Task: estimate the r2SCAN result for MoMn2SnN (space group P4/mmm).
Answer: largest spin moment within a sphere 3.06 μB and best other order less best altermagnet -15 meV per magnetic atom

Q: What does r2SCAN give for AgMg(SeO3)2 (space group C2/m)?
A: The largest spin moment within a sphere is 0.41 μB.

Q: What does r2SCAN give for Gd5In3O (space group I4/mcm)?
A: The largest spin moment within a sphere is 7.23 μB and the best other order less best altermagnet is -3.4 meV per magnetic atom.

Task: estimate the r2SCAN+U+rVV10 result for KMnBr2F (space group P4/mmm).
Answer: largest spin moment within a sphere 4.08 μB

Q: What does r2SCAN+rVV10 give for CrSbTe4 (space group C2/m)?
A: The largest spin moment within a sphere is 3.07 μB.

Q: What does r2SCAN give for Zr5Fe2 (space group C2/c)?
A: The largest spin moment within a sphere is 0.94 μB and the best other order less best altermagnet is -2.4 meV per magnetic atom.

Q: What does r2SCAN+U give for K2Ni(CO3)2 (space group R-3m)?
A: The largest spin moment within a sphere is 1.76 μB.

Task: estimate the r2SCAN result for Cu2InF8 (space group C2/m).
Answer: largest spin moment within a sphere 1.02 μB

Task: estimate the r2SCAN result for Zr6Co2Au (space group Immm).
Answer: largest spin moment within a sphere 0.30 μB

Task: estimate the r2SCAN+U result for BaMoO3 (space group Cm).
Answer: largest spin moment within a sphere 0.99 μB

Q: What does r2SCAN+U give for Cu3TaNbO8 (space group P1)?
A: The largest spin moment within a sphere is 0.71 μB.

Q: What does r2SCAN give for PbFePtO6 (space group P-3)?
A: The largest spin moment within a sphere is 2.19 μB.

Q: What does r2SCAN give for Ti4Zn2In3 (space group C2/m)?
A: The largest spin moment within a sphere is 1.01 μB.

Task: estimate the r2SCAN result for Mn2Pd6Cu (space group Fmmm).
Answer: largest spin moment within a sphere 4.05 μB

Task: estimate the r2SCAN+rVV10 result for NaLa6OsI12 (space group R-3).
Answer: largest spin moment within a sphere 0.16 μB

Task: estimate the r2SCAN result for Ti3Ir2Ga (space group P4/mmm).
Answer: largest spin moment within a sphere 0.55 μB